Calculated properties

AlInGaBSb2As2 (Pm) by HSE -> enthalpy of formation -0.08 eV atom⁻¹
In$_{3}$Al$_{3}$As$_{4}$Sb$_{2}$ (No. 8) by r²SCAN -> enthalpy of formation -0.38 eV atom⁻¹
HfTi$_{2}$Zn (No. 123) by LDA -> enthalpy of formation -0.12 eV atom⁻¹
PbSiTe$_{3}$ (No. 162) by r2SCAN+rVV10 -> enthalpy of formation -0.20 eV atom⁻¹
TaIrCoAl (R3m) by AM05 (remark: doubtful: it includes the strain energy of another functional's geometry) -> enthalpy of formation -0.58 eV atom⁻¹
SiN (No. 58) by r2SCAN+D3(BJ) -> enthalpy of formation -1.02 eV atom⁻¹
Ti$_{3}$Ir$_{2}$ZnGaAl$_{2}$ (No. 38) by HSE -> enthalpy of formation -0.71 eV atom⁻¹
SrZnP (No. 12) by WC (remark: doubtful: it includes the strain energy of another functional's geometry) -> enthalpy of formation -0.77 eV atom⁻¹
Ca$_{2}$AgCd (No. 225) by SevenNet-0 (machine-learned potential) -> enthalpy of formation -0.35 eV atom⁻¹
MgAg$_{2}$SiS$_{4}$ (No. 31) by WC (remark: doubtful: it includes the strain energy of another functional's geometry) -> enthalpy of formation -0.67 eV atom⁻¹
ZnSbSe (Pmn21) by PET-OMat-S (machine-learned potential) (remark: doubtful: it relaxed to a cell whose proportions differ from the given one's by over 8%) -> enthalpy of formation -0.14 eV atom⁻¹
In4P2AsSb (P-4m2) by LDA -> enthalpy of formation -0.15 eV atom⁻¹
Ga$_{2}$AsPSe$_{6}$Te$_{2}$ (No. 1) by GGA-PBEsol -> enthalpy of formation -0.16 eV atom⁻¹
ZrTaAl (Imma) by GGA-PBEsol -> enthalpy of formation -0.26 eV atom⁻¹
Ga$_{2}$TaBiO$_{8}$ (No. 65) by SevenNet-l3i5 (machine-learned potential) -> enthalpy of formation -1.78 eV atom⁻¹
TaW3 (Immm) by r2SCAN+SOC -> enthalpy of formation -0.09 eV atom⁻¹